First-principles data

compound  space group  case  functional  remark  result
gallium substituting for aluminum near the interface of amorphous Al2O3 on amorphous InGaZn4O7  -  5.1 Å from interface 2 in a-Al2O3, coordinated by 5 O  HISS  one site in one model; shallow levels aren't counted  stable charge across the gap of amorphous InGaZn4O7 0.00 e
amorphous In2O3  -  In atom (bonded to 4 O and 1 H; to 5 O without the defect; 2.36 Å from the defect) at an O vacancy holding two H (charge 0; as two H on metals; the missing O was bonded to 4 In; nearest metals In at 2.1 Å, In at 2.2 Å, In at 2.4 Å, In at 2.9 Å and In at 3.9 Å)  r²SCAN  such values missed their lab check, which had only other elements; a learned potential made the glass  quadrupole coupling C_Q of ¹¹⁵In -259 MHz; field-gradient asymmetry η 0.15
non-crystalline In-Zn oxide of metal composition In:Zn = 2:1  -  O atom (neighbours Zn at 2.05 Å (which has 5 O), In at 2.07 Å (5 O), In at 2.20 Å (5 O), In at 2.38 Å (6 O); 3.78 Å from the defect) at an O vacancy (charge 0; the missing O was bonded to 3 In and 1 Zn; nearest metals Zn at 1.8 Å, In at 1.8 Å, In at 2.5 Å, In at 2.7 Å and Zn at 3.8 Å), 1 eV smearing, energy calibration from the experimental ZnO peak position  LAK with a full core hole on r2SCAN geometries  such values missed their lab check; a learned potential made the glass  onset of the O K-edge absorption (where the cross-section reaches 0.25 Mb) 531.03 eV; centroid of the O K-edge absorption (over 528 to 548 eV) 537.95 eV; peak energy of the O K-edge absorption (1st of 2 peaks) 534.6 eV; peak energy of the O K-edge absorption (2nd of 2 peaks) 537.8 eV
reaction Ir(C2H4)2(Cp)* + O* → Ir(cyclo[CCHCHCHCH])(C2H4)2* + OH* on Ir(211) precovered with 7.7 O per nm²  -  in-plane cell area 1.82 nm²  harmonic transition-state theory on rev-vdW-DF2  this method missed its lab check on clean surfaces' barriers; the barrier may be too high, as the path starts above the reactants' lowest state; may be too fast, as any rise to the separated fragments isn't counted  log10 of the forward rate constant in s⁻¹ (200 °C, per site at unit coverages) 1.9; log10 of the forward rate constant in s⁻¹ (300 °C, per site at unit coverages) 3.8; log10 of the forward rate constant in s⁻¹ (400 °C, per site at unit coverages) 5.2
α-quartz SiO2  P3221  interstitial F, net spin 0 μB at charge +1 and 1 μB at charge 0, in a metastable form at charge +1  HISS  the same atoms are lower as another defect; this method missed its lab check  transition level above valence band (+1/0) 1.23 eV; transition level below conduction band (+1/0) 7.74 eV
Ta  Im-3m  Cd on Ta's site  r²SCAN  not checked against measurements  solution energy (against bulk Cd) 0.66 eV
non-crystalline In-Ga oxide of metal composition In:Ga = 1:1  -  O atom (bonded to 1 In and 2 Ga at 1.81 to 2.13 Å), pristine structure from quench run 8  r2SCAN with semicore states  such values missed their lab check; a learned potential made the glass  quadrupole coupling C_Q of ¹⁷O 5.96 MHz
non-crystalline In-Ga oxide of metal composition In:Ga = 3:1  -  O atom (bonded to 3 In; 2.44 Å from the defect) at an O vacancy holding two H (charge +2; as one H on metal and a hydroxyl; the missing O was bonded to 3 In and 1 Ga; nearest metals Ga at 2.0 Å, In at 2.1 Å, In at 2.2 Å, In at 2.4 Å and In at 3.6 Å)  r²SCAN  not checked against measurements; a learned potential made the glass; without the cell's charged background, about 0.2 eV higher per unit of positive charge; with the core hole its sign may differ  initial-state O 1s binding-energy shift (relative to its element's mean in the defect-free film) -0.06 eV; initial-state O 1s binding-energy shift (relative to the same atom without the defect) 0.33 eV